Simulation summary

When HfZr4Zn5 (P4/mmm) (-0.8% uniaxial strain along [100]) is calculated with HSE06, the electronic DOS in a window of about ±0.2 eV centered on the Fermi energy is 0.197 states/eV per atom, the strain energy per atom is 0.276 meV/atom and the longitudinal stress in uniaxial tension (+) or compression (−) is -0.619 GPa. When PtPd2Se6 (C2/m) is calculated with r2SCAN+SOC, the electronic DOS in a window of about ±0.2 eV centered on the Fermi energy is 0.314 states/eV per atom. We ran BEEF-vdW on PtAgIr6 (P4/mmm) and found that its electronic DOS in a window of about ±0.2 eV centered on the Fermi energy is 1.629 states/eV per atom. We ran WC on CuPt2IrAl4 (Cmmm) and found that its electronic DOS in a window of about ±0.2 eV centered on the Fermi energy is 0.367 states/eV per atom.